Calculated properties

According to r2SCAN+SOC, a neutral Sc vacancy (11-fold site) in Sc4RuRh2Sn in R-3m (32-atom cell, from the pure elements) (remark: doubtful: it includes the strain energy of another functional's geometry) has a ΔEf of 2.40 eV.
At the SG4 level, a neutral Cu-on-Te antisite (next to 3 Cu and 1 W) in Cu6NbWTe8 in P-4m2 (32-atom cell, from the pure elements) (remark: doubtful: it includes the strain energy of another functional's geometry) shows a ΔEf of 2.93 eV.
At the GGA-PBEsol level, a neutral Pd vacancy (V_Pd) in monoclinic Au₃Pd₂La₂ in C2/m, No. 12 (28-atom host supercell, chemical potentials taken from the elemental phases) shows a ΔEf of 1.12 eV.
At the HSE level, a neutral Te vacancy (V_Te) (site 6 of 6) in monoclinic Zn₃CdSTe₃ in Pm, No. 6 (32-atom host supercell, chemical potentials taken from the elemental phases) (remark: doubtful: it includes the strain energy of another functional's geometry) shows a ΔEf of 3.41 eV.
According to N12, a neutral Ba vacancy (V_Ba) (3-fold site) in monoclinic Ba₂GeNAs in P2₁/m, No. 11 (40-atom host supercell, chemical potentials taken from the elemental phases) (remark: doubtful: it includes the strain energy of another functional's geometry) has a ΔEf of 2.96 eV.
According to HSE, a neutral N vacancy (V_N) in monoclinic Sr₂N₂Cl in C2/c, No. 15 (30-atom host supercell, chemical potentials taken from the elemental phases) (remark: doubtful: it includes the strain energy of another functional's geometry) has a ΔEf of 0.26 eV.
At the r²SCAN level, a neutral Ni antisite on the Al site (Ni_Al) (site 4 of 7) in triclinic Al₇Ni₃CoRh₃ in P1, No. 1 (28-atom host supercell, chemical potentials taken from the elemental phases) shows a ΔEf of 1.61 eV.
According to GGA-PBEsol, a neutral Ni vacancy in La2NiN2 in I4/mmm (25-atom cell, from the pure elements) has a ΔEf of 1.58 eV.
At the HSE level, a neutral Zn vacancy (V_Zn) in orthorhombic RhZnScO₄ in Imma, No. 74 (28-atom host supercell, chemical potentials taken from the elemental phases) (remark: doubtful: it includes the strain energy of another functional's geometry) shows a ΔEf of 5.58 eV.
At the rev-vdW-DF2 level, a neutral Ta antisite on the Al site (Ta_Al) in tetragonal AlTaY in P4/nmm, No. 129 (24-atom host supercell, chemical potentials taken from the elemental phases) shows a ΔEf of 1.92 eV.
According to HSE, a neutral Te interstitial in Pb7Se4Te3 in Cm (42-atom cell, from the pure elements) has a ΔEf of 2.01 eV.
At the r2SCAN+rVV10 level, a neutral Ta vacancy (V_Ta) (site 1 of 2) in orthorhombic Nb₂Ta₃C₅ in Immm, No. 71 (50-atom host supercell, chemical potentials taken from the elemental phases) (remark: doubtful: it includes the strain energy of another functional's geometry) shows a ΔEf of 4.10 eV.
According to r²SCAN, a neutral Ti vacancy (V_Ti) (site 1 of 4) in monoclinic Nb₃Ti₅C₄ in Cm, No. 8 (24-atom host supercell, chemical potentials taken from the elemental phases) has a ΔEf of 4.52 eV.
At the GGA-PBEsol level, a neutral Zn vacancy (V_Zn) in tetragonal Zn₄CdTe₅ in I4̄, No. 82 (30-atom host supercell, chemical potentials taken from the elemental phases) shows a ΔEf of 2.28 eV.
At the PET-OMat-S (machine-learned potential) level, a neutral Cr vacancy in Ta2CrRu in Fm-3m (32-atom cell, from the pure elements) shows a ΔEf of 1.71 eV.
According to r2SCAN+rVV10, a neutral Mn vacancy (V_Mn) in cubic SnFeMnTa in F4̄3m, No. 216 (32-atom host supercell, chemical potentials taken from the elemental phases) (remark: doubtful: the cells may differ in a second way, such as a distortion that only some of them made, so their differences needn't come from the stated change) has a ΔEf of 0.96 eV.
According to r²SCAN, a neutral B vacancy in wurtzite BP in P63mc (36-atom cell, B-rich) has a ΔEf of 4.11 eV.
According to GGA-PBEsol, a neutral Y antisite on the Li site (Y_Li) in tetragonal YLiS₂ in I4₁/amd, No. 141 (32-atom host supercell, chemical potentials taken from the elemental phases) (remark: doubtful) has a ΔEf of -1.10 eV.
According to PET-OMat-S (machine-learned potential), a neutral Ir antisite on the Co site (Ir_Co) in cubic Ga₂CoIr in Fm3̄m, No. 225 (32-atom host supercell, chemical potentials taken from the elemental phases) has a ΔEf of -0.11 eV.
At the LDA level, a neutral Ga vacancy (V_Ga) (next to 2 As and 2 Sb) in monoclinic AlGa₄As₂Sb₃ in Cm, No. 8 (30-atom host supercell, chemical potentials taken from the elemental phases) (remark: doubtful: it includes the strain energy of another functional's geometry) shows a ΔEf of 2.74 eV.
According to PET-MAD-S 1.6 (machine-learned potential), a neutral In vacancy in NbV4In in F-43m (24-atom cell, from the pure elements) has a ΔEf of 4.17 eV.
According to HSE, a neutral Ti vacancy (next to 8 Ir, 2 Nb and 2 Ti) in Ti5NbIr6 in Immm (24-atom cell, from the pure elements) (remark: doubtful: it includes the strain energy of another functional's geometry) has a ΔEf of 3.52 eV.
At the r2SCAN+rVV10 level, a neutral Ni vacancy in LaNi2Al3 in P6/mmm (54-atom cell, from the pure elements) shows a ΔEf of 1.28 eV.
At the GGA-PBEsol level, a neutral Nb-on-Ti antisite in TiTa2NbC4 in P4/mmm (32-atom cell, from the pure elements) shows a ΔEf of 0.80 eV.